Calculated properties

Q: What does RPBE//rev-vdW-DF2 give for the reaction CH3CH(CH3)NCHCNC(CH3)CH3* → CH3CH(CH3)NCHCNC(CH2)CH3* + H* on Si-terminated NiSi2(111)?
A: The intrinsic activation energy of the surface step, from the adsorbed reactant is 0.78 eV.

Q: What does r2SCAN+rVV10//rev-vdW-DF2 give for the surface reaction CH<sub>3</sub>CN_ads → CH<sub>2</sub>CN_ads + H_ads on single-crystal Co(0001) (remark: the same calculation in rev-vdW-DF2 missed its lab check)?
A: The intrinsic activation energy of the surface step, from the adsorbed reactant is 1.07 eV and the transition-state energy referenced to the vapor-phase reactant is -0.89 eV.

Q: What does optB88-vdW//rev-vdW-DF2 give for the reaction H2* → 2 H* on Ir(111) precovered with 23.3 B per nm² (1.03 nm² cell) (remark: the same calculation in rev-vdW-DF2 missed its lab check on clean surfaces' barriers; the search may have missed a lower arrangement of the layer)?
A: The intrinsic activation energy of the surface step, from the adsorbed reactant is 0.35 eV, the reverse reaction barrier with respect to separately adsorbed products is 1.88 eV and the transition-state energy referenced to the vapor-phase reactant is 0.24 eV.

Task: estimate the optB88-vdW//rev-vdW-DF2 result for dissociation of adsorbed SiH<sub>2</sub>OC(CH<sub>3</sub>)(CHC(CH<sub>3</sub>)(O)) into acac* and SiH<sub>2</sub>* on Mo(321) (acac: acetylacetonate) (remark: the same calculation in rev-vdW-DF2 missed its lab check).
Answer: intrinsic activation energy of the surface step, from the adsorbed reactant 0.52 eV

Task: estimate the r2SCAN+rVV10//rev-vdW-DF2 result for CH<sub>2</sub>C(C)CC(ads) → CH<sub>2</sub>CCC(ads) + C(ads) on Ru(0001) (remark: the same calculation in rev-vdW-DF2 missed its lab check).
Answer: intrinsic activation energy of the surface step, from the adsorbed reactant 1.39 eV

Task: estimate the optB88-vdW//rev-vdW-DF2 result for *Al(CH<sub>3</sub>O)Cl<sub>2</sub> → *Al(CH<sub>3</sub>O)Cl + *Cl on Al<sub>3</sub>Ta(110) (Al-terminated) (remark: the same calculation in rev-vdW-DF2 missed its lab check; the top lies below the separated reactants or products).
Answer: intrinsic activation energy of the surface step, from the adsorbed reactant 0.56 eV and transition-state energy referenced to the vapor-phase reactant -2.28 eV

Q: What does rev-vdW-DF2 give for the reaction cyclo[CH2CH2CH2CH2CH2CH2]* → cyclo[CH2CH2CH2CH2CH2CH]* + H* on Ni(111) (remark: this method missed its lab check)?
A: The intrinsic activation energy of the surface step, from the adsorbed reactant is 0.73 eV and the transition-state energy referenced to the vapor-phase reactant is 0.13 eV.

Q: What does RPBE//rev-vdW-DF2 give for the reaction Ni(tmeda)* → Ni(CH3N(CH3)CH2CHN(CH3)CH3)* + H* on Ni-terminated δ-Ni2Si(100) (axes b < a < c) (tmeda: tetramethylethylenediamine) (remark: the barrier may be too low, as DFT didn't follow the whole path)?
A: The intrinsic activation energy of the surface step, from the adsorbed reactant is 1.19 eV.

Task: estimate the optB88-vdW//rev-vdW-DF2 result for the reaction BF2* → BF* + F* on Rh(211) (remark: the same calculation in rev-vdW-DF2 missed its lab check).
Answer: intrinsic activation energy of the surface step, from the adsorbed reactant 0.84 eV

Task: estimate the optB88-vdW//rev-vdW-DF2 result for *SiH<sub>4</sub> → *SiH<sub>3</sub> + *H on TaSi<sub>2</sub>(10-12) (Si-terminated) (remark: the same calculation in rev-vdW-DF2 missed its lab check).
Answer: intrinsic activation energy of the surface step, from the adsorbed reactant 0.07 eV and transition-state energy referenced to the vapor-phase reactant -0.58 eV

Q: What does optB88-vdW//rev-vdW-DF2 give for H transfer from adsorbed CH<sub>2</sub>CHC to the Si/Ti-terminated C54-TiSi<sub>2</sub>(131) surface (unit cell with a < b < c) to give CHCHC* and H* (remark: the same calculation in rev-vdW-DF2 missed its lab check; the barrier may be too low, as DFT didn't follow the whole path)?
A: The intrinsic activation energy of the surface step, from the adsorbed reactant is 1.08 eV.

Task: estimate the optB88-vdW//rev-vdW-DF2 result for the reaction SiCH3* → CH3* + Si* on Si-terminated MnP-type RhSi(011) (axes b < a < c) (remark: the same calculation in rev-vdW-DF2 missed its lab check).
Answer: intrinsic activation energy of the surface step, from the adsorbed reactant 1.06 eV

Task: estimate the r2SCAN+rVV10//rev-vdW-DF2 result for transfer of C<sub>2</sub>H<sub>5</sub> from adsorbed Al(C<sub>2</sub>H<sub>5</sub>) to the Al/Sc-terminated Al<sub>3</sub>Sc(111) surface, leaving Al* (remark: the same calculation in rev-vdW-DF2 missed its lab check).
Answer: intrinsic activation energy of the surface step, from the adsorbed reactant 1.31 eV

Task: estimate the rev-vdW-DF2 result for acac ligand loss from Al(C<sub>2</sub>H<sub>5</sub>)<sub>2</sub>(acac)* to give Al(C<sub>2</sub>H<sub>5</sub>)<sub>2</sub>* and acac* on IrAl(110) with Al/Ir termination (acac: acetylacetonate) (remark: this method missed its lab check; a bond is so stretched that an adsorbate may be little more than its pieces; the barrier may be far too high, as the path may not begin at the reactant's lowest pose).
Answer: intrinsic activation energy of the surface step, from the adsorbed reactant 0.87 eV

Task: estimate the rev-vdW-DF2 result for H loss from Ta(NH<sub>2</sub>)Cl<sub>5</sub>* to give Ta(NH)Cl<sub>5</sub>* and H* on the N-terminated (10-11) facet of epsilon-TaN (remark: this method missed its lab check).
Answer: intrinsic activation energy of the surface step, from the adsorbed reactant 0.49 eV

Q: What does optB88-vdW//rev-vdW-DF2 give for the reaction C2* → 2 C* on Si-terminated IrSi(011) (axes b < a < c) (remark: the same calculation in rev-vdW-DF2 missed its lab check; a lower path, on which other bonds change too, may exist)?
A: The intrinsic activation energy of the surface step, from the adsorbed reactant is 2.48 eV.

Task: estimate the optB88-vdW//rev-vdW-DF2 result for the reaction CH3CH2CH2CH* → CH3CH2CH2C* + H* on Si-terminated tetragonal WSi2(112) (remark: the same calculation in rev-vdW-DF2 missed its lab check).
Answer: intrinsic activation energy of the surface step, from the adsorbed reactant 0.75 eV

Q: What does rev-vdW-DF2 give for SiHF* → SiF* + H* on the Mo/Si-terminated (110) surface of tetragonal MoSi<sub>2</sub> (remark: this method missed its lab check)?
A: The intrinsic activation energy of the surface step, from the adsorbed reactant is 0.64 eV.

Task: estimate the optB88-vdW//rev-vdW-DF2 result for the surface reaction NH<sub>2</sub>N_ads → NH<sub>2</sub>_ads + N_ads on single-crystal Cu(111) (remark: the same calculation in rev-vdW-DF2 missed its lab check).
Answer: intrinsic activation energy of the surface step, from the adsorbed reactant 1.23 eV

Task: estimate the RPBE//rev-vdW-DF2 result for the reaction Ti(CH3CH(CH3)OH)(CH3CH(CH3)O)(NH)* → Ti(CH3CH(CH3)O)(NH)* + CH3CH(CH3)OH* on N/Ti-terminated TiN(100).
Answer: intrinsic activation energy of the surface step, from the adsorbed reactant 0.37 eV

Task: estimate the r2SCAN+rVV10//rev-vdW-DF2 result for the reaction AlH2(acac)* → AlH2* + acac* on Al/Ni-terminated NiAl(110) (acac: acetylacetonate) (remark: the same calculation in rev-vdW-DF2 missed its lab check).
Answer: intrinsic activation energy of the surface step, from the adsorbed reactant 1.69 eV and transition-state energy referenced to the vapor-phase reactant -0.70 eV

Q: What does rev-vdW-DF2 give for MoO(HCl)(NH)Cl_ads → MoO(NH)Cl_ads + HCl_ads on Mo<sub>2</sub>N(001) (β phase, Mo/N surface termination) (remark: this method missed its lab check)?
A: The intrinsic activation energy of the surface step, from the adsorbed reactant is 0.16 eV.

Task: estimate the r2SCAN+rVV10//rev-vdW-DF2 result for the reaction CH2C* → CH2* + C* on Si-terminated CoSi2(111) (remark: the same calculation in rev-vdW-DF2 missed its lab check; the surface itself rearranges).
Answer: intrinsic activation energy of the surface step, from the adsorbed reactant 1.33 eV

Q: What does optB88-vdW//rev-vdW-DF2 give for the surface reaction HCOOH_ads → CHOH_ads + O_ads on single-crystal W(110) (remark: the same calculation in rev-vdW-DF2 missed its lab check)?
A: The intrinsic activation energy of the surface step, from the adsorbed reactant is 0.34 eV and the transition-state energy referenced to the vapor-phase reactant is -1.47 eV.